Simulation summary

| Crystal | Symmetry | System | Theory | Substitution energy [eV] |
|---|---|---|---|---|
| Pd2Au2Al | I4/mmm | Sn substituting for Al, 1 in 5 | SOGGA | 1.23 |